With r2SCAN, we obtain for monoclinic LiFeS2 (#8) a theoretical band gap of 1.10 eV.